{"compound": "amorphous InGaZnO4 with 6.9 OH per nm²", "system": "surface Ga atom (bonded to 4 O, and to N of the adsorbate; 0.8 Å below the adsorbate-free surface's top heavy atom) beside intact adsorbed Ti(NMe2)4, coverage 0.86 per nm²", "method": "r²SCAN ΔSCF on r²SCAN+rVV10 geometries", "remark": "its lab check passed, but had no case like this; one small patch, and a learned potential made the glass; the surface is metastable, as it has a lower form; its calibration, in a metal, may not carry over", "Ga 2p3/2 binding energy (referenced to the vacuum level of the adsorbate-free surface, calibrated to one measured line) [eV]": 1121.67}